r2SCAN gives the Mo_Al defect in AlSb (charge +1, 2 unpaired electrons) a distance from Mo to Sb (the 4 nearest Sb) of 2.69 Å and a stretching force constant between Mo and Sb (the 4 nearest Sb) of 7.0 eV/Å².